HSE gives Pb2Sn2TeSSe2 (P4/mmm) (2 + 2 superlattice) a theoretical electronic band gap of 0.00 eV.
MACE-MPA-0 (machine-learned potential) predicts that monoclinic PdPtGeSi (Pm) (superlattice, 1/1 stacking) has a G_VRH of 50.28 GPa, a Hill Young's modulus EH of 135.2 GPa and a maximum zone-centre phonon frequency ω_max of the modelled cell of 332.0 1/cm.
GGA-PBEsol predicts that orthorhombic NbW2 (Fmmm) has a D(E) averaged from about 0.4 eV below to about 0.4 eV above EF of 0.475 states/eV per atom.
GGA-PBE predicts that monoclinic Mg3Sn3S4Se2 (P2/c) (superlattice, 2/2 stacking) has a heat of formation of -0.83 eV/atom.
MACE-MPA-0 (machine-learned potential) gives NiAs-type NiBi a volume per atom of 19.9 Å3/atom.
optB88-vdW gives an ultrathin sheet of ZrS2 (bilayer, 180° twist, S above subsurface S) an electron affinity (EA) of 5.68 eV.
GGA-PBE gives an ultrathin sheet of NbOS (bilayer, one layer rotated by 180°, O directly above Nb) a D(E) averaged from about 0.2 eV below to about 0.2 eV above EF of 1.177 states/eV per atom.
rev-vdW-DF2 predicts that monoclinic ordered Sn0.25Ge0.75Se0.5S0.5 (Pm) has a heat of formation of -0.37 eV/atom.